Relaxed structures from a DFT study of Co substituting for Si at the Σ5 (310)[001] symmetric tilt grain boundary in fluorite NiSi2

They can include metastable forms and reference structures, such as a clean host or a free molecule. Learned potentials proposed many of the starting structures, and made any amorphous part.

A slab (1 Co, 56 Ni and 111 Si atoms), relaxed in r2SCAN with the first 26 atoms held:
168
Lattice="5.3861 8.5162 0 -5.3861 8.5162 0 0 0 37.64" pbc="T T F"
Ni -0.23 6.217 18.13
Ni -0.23 14.733 18.13
Si -4.056 10.479 18.212
Si 1.33 10.479 18.212
Si -1.439 10.577 18.234
Si 3.947 10.577 18.234
Si -1.525 4.531 19.101
Si -1.525 13.046 19.101
Si 1.354 4.805 19.171
Ni -2.628 8.946 19.198
Ni 2.758 8.946 19.198
Si 1.354 13.321 19.171
Ni -4.043 7.02 19.839
Si -1.496 6.996 19.829
Ni 1.343 7.019 19.839
Si 3.89 6.996 19.829
Si 0.082 2.97 19.974
Si 0.082 11.487 19.974
Ni -2.606 5.163 21.07
Ni 2.78 5.162 21.07
Si -3.947 8.991 21.174
Si 1.439 8.991 21.174
Si -1.452 9.127 21.224
Si 3.934 9.127 21.224
Ni 0.034 2.175 22.011
Ni 0.034 10.691 22.011
Si 2.45 12.776 6.418
Si -1.25 2.807 7.294
Si 1.149 11.053 7.297
Si -1.216 11.462 7.482
Si -1.686 13.964 7.9
Si 0.771 13.436 7.975
Si 1.144 5.295 8.064
Ni -0.213 1.029 8.237
Ni -0.117 9.484 8.244
Si 1.276 7.761 8.812
Si 3.773 7.841 8.779
Si -1.591 7.841 8.928
Si -4.06 7.908 8.855
Ni 2.584 12.075 8.946
Ni -2.797 12.188 9.048
Co -0.075 3.593 9.1
Si -4.117 10.361 9.728
Ni -0.096 14.696 9.743
Ni -0.145 6.161 9.842
Si -1.504 10.401 9.789
Si 1.252 10.386 9.801
Si 3.834 10.352 9.805
Si -1.538 4.53 10.625
Si -1.445 13.03 10.629
Si 1.238 12.998 10.574
Si 1.263 4.537 10.706
Ni 2.53 8.688 10.716
Ni -2.828 8.781 10.771
Si 3.945 7.048 11.417
Si -4.196 7.07 11.423
Ni -0.148 2.771 11.519
Si 1.172 7.026 11.476
Si -1.481 7.057 11.452
Ni -0.103 11.302 11.473
Ni -2.858 5.387 12.332
Si 3.897 9.607 12.322
Ni 2.607 5.387 12.356
Si -4.183 9.632 12.36
Si -1.469 9.64 12.354
Si 1.21 9.598 12.351
Si -1.495 3.678 13.132
Si 1.227 3.665 13.145
Si -1.458 12.176 13.145
Si 1.22 12.186 13.147
Ni -0.156 7.918 13.185
Ni -0.15 16.434 13.166
Si -1.515 6.246 14.018
Si 1.222 6.252 14.019
Si 3.902 6.256 14.041
Ni -2.807 10.512 14.044
Ni 2.567 10.5 14.024
Si 1.202 14.767 14.015
Ni -0.134 4.538 14.794
Ni -0.129 13.044 14.814
Si -4.18 8.807 14.854
Si -1.475 8.801 14.887
Si 1.204 8.802 14.868
Si 3.914 8.801 14.875
Si -1.457 2.854 15.689
Si 1.212 2.864 15.702
Ni -2.87 7.136 15.724
Ni 2.526 7.138 15.73
Si -1.456 11.371 15.71
Si 1.216 11.371 15.701
Ni -0.096 1.15 16.54
Si -1.5 5.408 16.482
Si 1.181 5.406 16.521
Ni -0.097 9.665 16.549
Si -1.5 13.921 16.489
Si 1.184 13.92 16.524
Ni -2.834 12.257 17.337
Ni 2.56 12.253 17.331
Si -1.477 7.992 17.391
Si 3.914 7.997 17.392
Si -4.136 7.939 17.603
Si 1.251 7.939 17.604
Si -4.004 6.656 22.082
Si 1.383 6.656 22.083
Si -1.303 6.674 22.176
Si 4.083 6.676 22.176
Si -1.335 3.992 22.71
Si 1.429 3.997 22.71
Si -1.336 12.508 22.71
Si 1.429 12.513 22.71
Ni -2.646 8.306 23.073
Ni 2.739 8.307 23.074
Ni 0.05 5.703 23.704
Si -4.003 10.021 23.745
Si 1.383 10.021 23.746
Ni 0.049 14.219 23.704
Si -1.296 10.025 23.768
Si 4.089 10.025 23.768
Si -4.014 7.4 24.64
Si 1.372 7.4 24.641
Ni -2.652 11.719 24.561
Ni 2.734 11.72 24.56
Si -1.279 7.413 24.668
Si 4.107 7.413 24.668
Ni 0.054 0.623 25.442
Si 1.382 4.85 25.398
Si -1.29 4.852 25.393
Ni 0.053 9.139 25.442
Si -1.29 13.368 25.392
Si 1.382 13.366 25.398
Si -1.314 2.314 26.279
Si 1.407 2.314 26.28
Ni -2.65 6.516 26.29
Ni 2.737 6.516 26.289
Si -1.314 10.83 26.28
Si 1.407 10.831 26.279
Ni 0.044 3.989 27.086
Si -3.963 8.265 27.103
Si -1.329 8.265 27.103
Si 1.423 8.265 27.103
Si 4.057 8.265 27.103
Ni 0.044 12.505 27.086
Ni -2.643 9.941 27.924
Ni 2.743 9.941 27.924
Si -1.294 5.669 27.982
Si 1.383 5.669 27.982
Si -1.294 14.185 27.982
Si 1.382 14.185 27.982
Ni 0.044 7.409 28.638
Ni 0.044 15.926 28.637
Si -1.334 3.155 28.884
Si 1.425 3.152 28.878
Si -1.334 11.671 28.884
Si 1.425 11.669 28.878
Ni -2.65 4.889 29.619
Ni 2.736 4.889 29.619
Si -3.997 9.032 29.714
Si -1.296 9.034 29.721
Si 1.389 9.032 29.714
Si 4.09 9.034 29.72
Ni 0.048 2.181 30.316
Ni 0.048 10.697 30.316
Si -1.157 6.487 30.468
Si 1.246 6.485 30.468
Si -1.157 15.003 30.467
Si 1.246 15.001 30.468
Ni -2.649 7.996 31.139
Ni 2.737 7.996 31.139

A slab (56 Ni and 112 Si atoms), relaxed in r2SCAN with the first 26 atoms held:
168
Lattice="5.3861 8.5162 0 -5.3861 8.5162 0 0 0 37.64" pbc="T T F"
Ni -0.23 6.217 18.13
Ni -0.23 14.733 18.13
Si -4.056 10.479 18.212
Si 1.33 10.479 18.212
Si -1.439 10.577 18.234
Si 3.947 10.577 18.234
Si -1.525 4.531 19.101
Si -1.525 13.046 19.101
Si 1.354 4.805 19.171
Ni -2.628 8.946 19.198
Ni 2.758 8.946 19.198
Si 1.354 13.321 19.171
Ni -4.043 7.02 19.839
Si -1.496 6.996 19.829
Ni 1.343 7.019 19.839
Si 3.89 6.996 19.829
Si 0.082 2.97 19.974
Si 0.082 11.487 19.974
Ni -2.606 5.163 21.07
Ni 2.78 5.162 21.07
Si -3.947 8.991 21.174
Si 1.439 8.991 21.174
Si -1.452 9.127 21.224
Si 3.934 9.127 21.224
Ni 0.034 2.175 22.011
Ni 0.034 10.691 22.011
Si 2.552 12.697 6.541
Si -1.581 11.099 7.315
Si 2.481 6.163 7.446
Si 0.843 11.394 7.446
Si -0.928 3.066 7.497
Si -0.968 13.419 7.95
Si 0.639 4.829 8.14
Si 1.406 14.061 8.131
Ni -0.151 1.018 8.247
Ni -0.151 9.514 8.228
Si -4.016 7.92 8.792
Si -1.542 7.843 8.95
Si 1.242 7.823 8.9
Si 3.872 7.847 8.907
Ni -2.785 12.248 8.983
Ni 2.526 12.162 8.989
Si 1.234 1.977 9.714
Ni -0.158 6.194 9.84
Si -1.526 10.428 9.788
Si 1.24 10.418 9.771
Si 3.887 10.467 9.762
Ni -0.091 14.677 9.823
Si -1.491 4.508 10.598
Si 1.189 4.493 10.623
Si -1.441 13.009 10.646
Si 1.234 12.998 10.649
Ni -2.847 8.778 10.723
Ni 2.556 8.751 10.677
Si 3.918 7.06 11.424
Ni -0.132 2.787 11.503
Si -4.182 7.081 11.47
Si -1.482 7.07 11.466
Si 1.187 7.059 11.462
Ni -0.123 11.277 11.489
Ni 2.562 5.379 12.323
Si -4.194 9.618 12.341
Si -1.481 9.613 12.345
Si 1.218 9.599 12.338
Si 3.908 9.621 12.316
Ni -2.836 5.39 12.357
Si -1.482 3.68 13.136
Si -1.485 12.179 13.137
Si 1.221 12.18 13.145
Si 1.221 3.667 13.15
Ni -0.144 7.923 13.197
Ni -0.167 16.427 13.177
Si -1.505 6.249 14.03
Si 1.218 6.246 14.013
Si 3.878 6.242 14.026
Ni -2.82 10.497 14.031
Ni 2.573 10.5 14.017
Si 1.206 14.769 14.023
Ni -0.13 4.538 14.806
Ni -0.141 13.043 14.801
Si -4.191 8.802 14.854
Si -1.47 8.805 14.886
Si 1.206 8.807 14.869
Si 3.912 8.802 14.876
Si -1.457 2.854 15.687
Si 1.211 2.861 15.697
Ni -2.867 7.145 15.729
Ni 2.524 7.138 15.726
Si -1.463 11.366 15.7
Si 1.214 11.374 15.691
Ni -0.098 1.153 16.543
Si -1.502 5.412 16.484
Si 1.183 5.407 16.522
Si -1.501 13.923 16.484
Si 1.18 13.922 16.517
Ni -0.095 9.673 16.55
Ni -2.832 12.254 17.333
Ni 2.557 12.254 17.326
Si -1.475 7.995 17.391
Si 3.914 7.997 17.39
Si -4.137 7.943 17.601
Si 1.248 7.939 17.599
Si -4.004 6.656 22.082
Si 1.383 6.656 22.082
Si -1.302 6.674 22.176
Si 4.084 6.674 22.176
Si -1.336 3.991 22.71
Si 1.429 3.996 22.71
Si -1.336 12.507 22.71
Si 1.429 12.512 22.71
Ni -2.646 8.305 23.073
Ni 2.741 8.305 23.074
Ni 0.05 5.701 23.704
Si -4.003 10.019 23.746
Si 1.383 10.019 23.745
Ni 0.05 14.217 23.704
Si -1.296 10.023 23.768
Si 4.091 10.023 23.769
Si -4.013 7.398 24.641
Si 1.373 7.398 24.64
Ni -2.651 11.718 24.561
Ni 2.735 11.718 24.56
Si -1.278 7.411 24.668
Si 4.108 7.411 24.668
Ni 0.055 0.621 25.443
Si -1.289 4.85 25.392
Si 1.382 4.848 25.397
Ni 0.054 9.137 25.442
Si -1.289 13.366 25.392
Si 1.382 13.364 25.398
Si -1.313 2.312 26.279
Si 1.408 2.312 26.28
Ni -2.649 6.514 26.29
Ni 2.737 6.514 26.289
Si -1.313 10.828 26.28
Si 1.408 10.828 26.279
Ni 0.044 3.986 27.087
Si -3.962 8.262 27.103
Si -1.328 8.263 27.103
Si 1.424 8.262 27.103
Si 4.058 8.262 27.104
Ni 0.044 12.502 27.087
Ni -2.642 9.938 27.924
Ni 2.743 9.938 27.924
Si -1.293 5.666 27.983
Si 1.383 5.666 27.982
Si -1.293 14.183 27.982
Si 1.383 14.182 27.982
Ni 0.045 7.407 28.638
Ni 0.045 15.923 28.638
Si 1.426 3.15 28.878
Si -1.333 3.152 28.884
Si -1.333 11.668 28.884
Si 1.426 11.666 28.878
Ni -2.649 4.887 29.619
Ni 2.737 4.887 29.619
Si -3.996 9.029 29.714
Si -1.296 9.031 29.721
Si 1.39 9.03 29.714
Si 4.09 9.032 29.72
Ni 0.049 2.178 30.315
Ni 0.049 10.694 30.316
Si -1.156 6.484 30.468
Si 1.247 6.482 30.468
Si -1.157 15.001 30.468
Si 1.247 14.998 30.469
Ni -2.648 7.993 31.139
Ni 2.738 7.994 31.139

A slab (1 Co, 56 Ni and 111 Si atoms), relaxed in r2SCAN with the first 26 atoms held:
168
Lattice="5.3861 8.5162 0 -5.3861 8.5162 0 0 0 37.64" pbc="T T F"
Ni -0.23 6.217 18.13
Ni -0.23 14.733 18.13
Si -4.056 10.479 18.212
Si 1.33 10.479 18.212
Si -1.439 10.577 18.234
Si 3.947 10.577 18.234
Si -1.525 4.531 19.101
Si -1.525 13.046 19.101
Si 1.354 4.805 19.171
Ni -2.628 8.946 19.198
Ni 2.758 8.946 19.198
Si 1.354 13.321 19.171
Ni -4.043 7.02 19.839
Si -1.496 6.996 19.829
Ni 1.343 7.019 19.839
Si 3.89 6.996 19.829
Si 0.082 2.97 19.974
Si 0.082 11.487 19.974
Ni -2.606 5.163 21.07
Ni 2.78 5.162 21.07
Si -3.947 8.991 21.174
Si 1.439 8.991 21.174
Si -1.452 9.127 21.224
Si 3.934 9.127 21.224
Ni 0.034 2.175 22.011
Ni 0.034 10.691 22.011
Si 2.488 4.102 6.502
Si 2.529 12.997 6.639
Si 1.45 10.931 7.288
Si 0.712 2.907 7.461
Si -0.943 11.853 7.606
Si -0.909 4.609 8.01
Si 1.523 5.591 8.044
Ni -0.237 9.725 8.143
Si 0.779 13.498 8.086
Ni -0.104 0.93 8.261
Si -4.037 7.867 8.917
Si 3.779 7.899 8.869
Si -1.573 7.969 8.851
Ni 2.561 12.093 9.006
Ni -2.852 12.168 9.015
Ni -0.152 6.185 9.613
Si 3.856 10.352 9.745
Si 1.238 10.329 9.769
Si -4.178 10.42 9.774
Si -1.505 10.454 9.789
Ni -0.08 14.737 9.821
Co 2.583 6.21 9.937
Si -1.446 4.501 10.561
Si 1.137 4.46 10.609
Si -1.416 12.987 10.61
Si 1.214 12.978 10.594
Ni 2.553 8.71 10.761
Ni -2.821 8.819 10.77
Si -1.437 7.074 11.335
Si 1.108 7.093 11.444
Ni -0.151 2.77 11.511
Si -4.166 7.088 11.453
Si 3.995 7.096 11.525
Ni -0.105 11.29 11.509
Ni -2.797 5.393 12.28
Si 3.899 9.606 12.333
Ni 2.541 5.368 12.358
Si -4.173 9.641 12.377
Si -1.469 9.644 12.368
Si 1.204 9.584 12.352
Si -1.491 3.672 13.139
Si -1.485 12.187 13.132
Si 1.247 12.195 13.13
Si 1.218 3.664 13.152
Ni -0.184 7.905 13.183
Ni -0.113 16.455 13.219
Si -1.509 6.236 14.019
Si 1.203 6.251 14.006
Si 3.883 6.253 14.016
Ni 2.567 10.497 14.03
Si 1.24 14.762 13.997
Ni -2.811 10.515 14.063
Ni -0.143 4.529 14.808
Ni -0.119 13.059 14.785
Si -4.162 8.813 14.892
Si -1.483 8.797 14.884
Si 1.195 8.796 14.853
Si 3.916 8.806 14.887
Si -1.463 2.849 15.698
Si 1.208 2.866 15.707
Ni -2.861 7.126 15.732
Ni 2.523 7.138 15.722
Si -1.445 11.384 15.701
Si 1.212 11.376 15.693
Si -1.501 5.403 16.488
Si 1.181 5.408 16.517
Ni -0.097 9.666 16.541
Si -1.495 13.925 16.477
Si 1.183 13.92 16.521
Ni -0.097 1.152 16.555
Ni -2.827 12.259 17.333
Ni 2.553 12.251 17.333
Si -1.471 7.994 17.392
Si 3.908 7.993 17.391
Si -4.137 7.937 17.6
Si 1.25 7.939 17.6
Si -4.003 6.657 22.082
Si 1.383 6.657 22.083
Si -1.303 6.676 22.177
Si 4.083 6.675 22.176
Si -1.335 3.992 22.71
Si 1.429 3.997 22.71
Si -1.336 12.508 22.71
Si 1.429 12.513 22.71
Ni -2.646 8.308 23.074
Ni 2.74 8.307 23.074
Ni 0.049 5.703 23.705
Si -4.004 10.022 23.746
Si 1.383 10.021 23.745
Ni 0.05 14.219 23.704
Si -1.296 10.025 23.768
Si 4.09 10.025 23.768
Si -4.014 7.4 24.641
Si 1.372 7.4 24.64
Ni -2.652 11.72 24.561
Ni 2.734 11.72 24.561
Si -1.279 7.414 24.668
Si 4.107 7.413 24.668
Ni 0.054 0.623 25.443
Si -1.29 4.852 25.393
Si 1.382 4.85 25.398
Ni 0.054 9.139 25.442
Si -1.29 13.368 25.393
Si 1.382 13.366 25.398
Si -1.314 2.314 26.28
Si 1.407 2.315 26.28
Ni -2.65 6.516 26.29
Ni 2.736 6.516 26.29
Si -1.314 10.83 26.28
Si 1.407 10.831 26.28
Ni 0.044 3.989 27.087
Si -3.963 8.265 27.103
Si -1.329 8.265 27.104
Si 1.423 8.265 27.103
Si 4.057 8.265 27.104
Ni 0.044 12.505 27.087
Ni -2.643 9.941 27.924
Ni 2.742 9.941 27.924
Si -1.294 5.669 27.983
Si 1.382 5.669 27.982
Si -1.294 14.185 27.983
Si 1.382 14.185 27.983
Ni 0.044 7.41 28.638
Ni 0.044 15.926 28.638
Si -1.334 3.155 28.884
Si 1.425 3.152 28.878
Si -1.334 11.671 28.884
Si 1.425 11.669 28.878
Ni -2.65 4.89 29.619
Ni 2.736 4.889 29.619
Si -3.997 9.032 29.715
Si -1.297 9.034 29.721
Si 1.389 9.033 29.714
Si 4.09 9.034 29.721
Ni 0.048 2.181 30.316
Ni 0.048 10.697 30.316
Si -1.156 6.487 30.468
Si 1.247 6.485 30.469
Si -1.158 15.003 30.468
Si 1.245 15.001 30.469
Ni -2.649 7.995 31.139
Ni 2.737 7.997 31.14

A slab (1 Co, 56 Ni and 111 Si atoms), relaxed in r2SCAN with the first 26 atoms held:
168
Lattice="5.3861 8.5162 0 -5.3861 8.5162 0 0 0 37.64" pbc="T T F"
Ni -0.23 6.217 18.13
Ni -0.23 14.733 18.13
Si -4.056 10.479 18.212
Si 1.33 10.479 18.212
Si -1.439 10.577 18.234
Si 3.947 10.577 18.234
Si -1.525 4.531 19.101
Si -1.525 13.046 19.101
Si 1.354 4.805 19.171
Ni -2.628 8.946 19.198
Ni 2.758 8.946 19.198
Si 1.354 13.321 19.171
Ni -4.043 7.02 19.839
Si -1.496 6.996 19.829
Ni 1.343 7.019 19.839
Si 3.89 6.996 19.829
Si 0.082 2.97 19.974
Si 0.082 11.487 19.974
Ni -2.606 5.163 21.07
Ni 2.78 5.162 21.07
Si -3.947 8.991 21.174
Si 1.439 8.991 21.174
Si -1.452 9.127 21.224
Si 3.934 9.127 21.224
Ni 0.034 2.175 22.011
Ni 0.034 10.691 22.011
Si 2.46 12.68 6.546
Si 1.545 2.672 6.984
Si -1.466 11.164 7.274
Si 0.899 11.128 7.374
Si -0.997 3.29 7.619
Ni -0.062 1.219 8.1
Si 0.782 4.788 8.103
Ni -0.203 9.35 8.238
Si -3.29 5.77 8.272
Co -2.831 9.569 8.379
Si -4.289 7.881 8.738
Si -1.7 7.579 8.838
Si 1.406 7.886 8.901
Si 3.851 7.986 8.884
Ni -2.835 12.051 9.037
Ni 2.451 12.132 9.035
Si 3.909 10.458 9.735
Ni 0.014 6.229 9.754
Si 1.159 10.389 9.782
Ni -0.126 14.803 9.795
Si 1.178 1.954 9.886
Si -1.409 10.452 9.875
Si -1.443 13.038 10.523
Si -1.454 4.532 10.553
Si 1.235 4.485 10.618
Si 1.159 13.064 10.625
Ni -2.852 8.699 10.729
Ni 2.595 8.853 10.75
Si -1.431 7.03 11.386
Si 1.251 7.102 11.43
Si 3.907 7.09 11.422
Ni -0.14 2.794 11.52
Si -4.193 7.043 11.48
Ni -0.118 11.321 11.548
Ni -2.803 5.38 12.338
Ni 2.58 5.387 12.308
Si -1.477 9.611 12.327
Si -4.182 9.592 12.351
Si 1.221 9.642 12.375
Si 3.919 9.645 12.384
Si -1.492 3.668 13.147
Si 1.242 3.678 13.144
Si -1.487 12.197 13.137
Ni -0.131 7.915 13.155
Si 1.246 12.192 13.164
Ni -0.161 16.42 13.192
Si 1.223 6.243 13.997
Si 3.881 6.237 14.026
Si -1.487 6.25 14.017
Ni -2.819 10.487 14.024
Si 1.225 14.762 14.011
Ni 2.574 10.499 14.073
Ni -0.123 4.529 14.798
Ni -0.129 13.05 14.806
Si -4.182 8.794 14.872
Si -1.462 8.793 14.866
Si 1.203 8.798 14.869
Si 3.913 8.789 14.891
Si -1.45 2.859 15.712
Si 1.217 2.852 15.695
Ni -2.853 7.132 15.722
Ni 2.516 7.126 15.726
Si -1.46 11.367 15.688
Si 1.211 11.378 15.711
Ni -0.094 1.147 16.549
Si -1.493 5.403 16.48
Si 1.181 5.402 16.522
Ni -0.102 9.666 16.544
Si -1.498 13.921 16.484
Si 1.184 13.922 16.522
Ni -2.829 12.251 17.329
Ni 2.558 12.259 17.339
Si -1.473 7.996 17.391
Si 3.91 7.991 17.391
Si -4.132 7.937 17.6
Si 1.248 7.936 17.599
Si -4.003 6.656 22.083
Si 1.383 6.657 22.082
Si -1.303 6.675 22.176
Si 4.084 6.674 22.176
Si -1.336 3.991 22.709
Si 1.429 3.997 22.71
Si -1.335 12.508 22.711
Si 1.429 12.513 22.709
Ni -2.646 8.307 23.073
Ni 2.74 8.306 23.073
Ni 0.05 5.703 23.704
Si -4.003 10.021 23.745
Si 1.383 10.02 23.745
Ni 0.05 14.219 23.704
Si -1.296 10.025 23.768
Si 4.09 10.024 23.768
Si -4.013 7.399 24.64
Si 1.372 7.399 24.64
Ni -2.651 11.719 24.56
Ni 2.735 11.719 24.56
Si -1.278 7.413 24.667
Si 4.108 7.413 24.668
Ni 0.054 0.622 25.442
Si 1.382 4.85 25.397
Si -1.29 4.851 25.392
Ni 0.054 9.139 25.442
Si -1.29 13.368 25.392
Si 1.382 13.365 25.397
Si -1.313 2.313 26.279
Si 1.408 2.314 26.279
Ni -2.649 6.515 26.289
Ni 2.737 6.516 26.289
Si -1.313 10.829 26.279
Si 1.408 10.83 26.279
Ni 0.044 3.988 27.086
Si -3.963 8.264 27.102
Si -1.329 8.264 27.103
Si 1.424 8.264 27.102
Si 4.057 8.264 27.103
Ni 0.044 12.504 27.086
Ni -2.643 9.94 27.924
Ni 2.743 9.94 27.923
Si -1.293 5.668 27.982
Si 1.383 5.668 27.982
Si -1.293 14.184 27.982
Si 1.383 14.184 27.982
Ni 0.045 7.409 28.637
Ni 0.045 15.925 28.637
Si -1.333 3.154 28.884
Si 1.426 3.151 28.878
Si -1.333 11.67 28.884
Si 1.426 11.668 28.878
Ni -2.649 4.889 29.618
Ni 2.737 4.889 29.618
Si -3.997 9.031 29.714
Si -1.296 9.033 29.72
Si 1.389 9.032 29.714
Si 4.09 9.033 29.72
Ni 0.049 2.18 30.315
Ni 0.049 10.696 30.315
Si -1.156 6.486 30.467
Si 1.247 6.484 30.468
Si -1.157 15.003 30.467
Si 1.246 15 30.468
Ni -2.648 7.994 31.139
Ni 2.738 7.996 31.139

A slab (56 Ni and 112 Si atoms), relaxed in r2SCAN with the first 26 atoms held:
168
Lattice="5.3861 8.5162 0 -5.3861 8.5162 0 0 0 37.64" pbc="T T F"
Ni -0.23 6.217 18.13
Ni -0.23 14.733 18.13
Si -4.056 10.479 18.212
Si 1.33 10.479 18.212
Si -1.439 10.577 18.234
Si 3.947 10.577 18.234
Si -1.525 4.531 19.101
Si -1.525 13.046 19.101
Si 1.354 4.805 19.171
Ni -2.628 8.946 19.198
Ni 2.758 8.946 19.198
Si 1.354 13.321 19.171
Ni -4.043 7.02 19.839
Si -1.496 6.996 19.829
Ni 1.343 7.019 19.839
Si 3.89 6.996 19.829
Si 0.082 2.97 19.974
Si 0.082 11.487 19.974
Ni -2.606 5.163 21.07
Ni 2.78 5.162 21.07
Si -3.947 8.991 21.174
Si 1.439 8.991 21.174
Si -1.452 9.127 21.224
Si 3.934 9.127 21.224
Ni 0.034 2.175 22.011
Ni 0.034 10.691 22.011
Si 2.39 12.686 6.587
Si -2.142 8.752 6.762
Si 1.415 2.632 7.218
Si 0.914 11.031 7.379
Si -1.472 11.064 7.401
Si -1.068 3.33 7.67
Ni -0.17 1.219 8.137
Si 0.754 4.853 8.14
Si -3.463 5.734 8.339
Ni -0.244 9.24 8.257
Si -4.139 8.068 8.737
Si 3.819 7.964 8.847
Si -1.718 7.494 8.879
Si 1.388 7.813 8.93
Ni -2.837 12.073 9.027
Ni 2.411 12.09 9.06
Ni -0.051 14.852 9.722
Si 1.206 1.917 9.807
Ni -0.032 6.178 9.839
Si 1.129 10.338 9.797
Si -1.467 10.404 9.834
Si 3.87 10.439 9.787
Si -1.432 13.094 10.499
Si -1.478 4.492 10.564
Si 1.255 4.463 10.644
Si 1.145 13.081 10.625
Ni -2.844 8.716 10.657
Ni 2.581 8.819 10.765
Si -1.456 7.031 11.437
Si 3.945 7.085 11.392
Ni -0.119 2.772 11.508
Si -4.186 7.054 11.481
Si 1.242 7.088 11.458
Ni -0.149 11.334 11.517
Ni 2.604 5.398 12.315
Si -4.171 9.587 12.342
Si -1.491 9.618 12.316
Ni -2.821 5.375 12.35
Si 3.923 9.633 12.376
Si 1.208 9.651 12.368
Si -1.483 3.665 13.132
Si 1.251 3.679 13.14
Si -1.486 12.197 13.141
Ni -0.147 7.932 13.167
Si 1.226 12.187 13.155
Ni -0.148 16.421 13.193
Si -1.492 6.249 14.021
Si 3.893 6.242 14.03
Si 1.226 6.253 13.993
Ni -2.819 10.486 14.025
Si 1.218 14.756 14.024
Ni 2.574 10.505 14.06
Ni -0.118 4.536 14.789
Ni -0.132 13.043 14.815
Si -4.18 8.796 14.872
Si -1.467 8.799 14.878
Si 1.202 8.804 14.867
Si 3.914 8.795 14.885
Si -1.45 2.863 15.704
Si 1.216 2.856 15.691
Ni -2.855 7.132 15.726
Ni 2.518 7.132 15.723
Si -1.461 11.364 15.69
Si 1.215 11.377 15.709
Ni -0.096 1.151 16.546
Si -1.491 5.403 16.478
Si 1.184 5.405 16.521
Ni -0.099 9.667 16.548
Si -1.501 13.923 16.485
Si 1.184 13.919 16.525
Ni -2.831 12.252 17.329
Ni 2.561 12.258 17.338
Si -1.472 7.996 17.392
Si 3.911 7.993 17.391
Si -4.134 7.94 17.599
Si 1.249 7.937 17.599
Si -4.002 6.657 22.083
Si 1.383 6.657 22.082
Si -1.302 6.675 22.176
Si 4.083 6.674 22.176
Si -1.335 3.991 22.709
Si 1.429 3.997 22.71
Si -1.335 12.508 22.71
Si 1.43 12.513 22.709
Ni -2.645 8.307 23.073
Ni 2.741 8.306 23.073
Ni 0.05 5.702 23.704
Si -4.003 10.021 23.745
Si 1.384 10.02 23.745
Ni 0.05 14.219 23.704
Si -1.295 10.025 23.769
Si 4.091 10.024 23.768
Si -4.013 7.4 24.64
Si 1.373 7.399 24.64
Ni -2.651 11.719 24.56
Ni 2.735 11.719 24.56
Si -1.278 7.413 24.667
Si 4.108 7.413 24.668
Ni 0.055 0.622 25.442
Si 1.383 4.85 25.397
Si -1.289 4.851 25.392
Ni 0.055 9.139 25.442
Si -1.289 13.368 25.392
Si 1.383 13.366 25.397
Si -1.313 2.313 26.279
Si 1.409 2.314 26.279
Ni -2.648 6.516 26.289
Ni 2.738 6.516 26.289
Si -1.313 10.829 26.279
Si 1.408 10.83 26.279
Ni 0.045 3.988 27.086
Si -3.962 8.264 27.103
Si -1.328 8.264 27.103
Si 1.424 8.264 27.103
Si 4.058 8.264 27.103
Ni 0.045 12.504 27.086
Ni -2.642 9.94 27.924
Ni 2.744 9.94 27.923
Si -1.292 5.668 27.982
Si 1.384 5.668 27.982
Si -1.292 14.184 27.982
Si 1.384 14.184 27.982
Ni 0.045 7.409 28.637
Ni 0.045 15.925 28.637
Si -1.332 3.154 28.884
Si 1.427 3.152 28.878
Si -1.333 11.67 28.884
Si 1.427 11.668 28.877
Ni -2.648 4.889 29.618
Ni 2.738 4.889 29.618
Si -3.996 9.031 29.714
Si -1.295 9.033 29.72
Si 1.39 9.032 29.714
Si 4.091 9.033 29.72
Ni 0.049 2.18 30.315
Ni 0.05 10.697 30.315
Si -1.156 6.486 30.467
Si 1.248 6.484 30.468
Si -1.156 15.002 30.467
Si 1.247 15 30.468
Ni -2.648 7.995 31.139
Ni 2.738 7.995 31.139
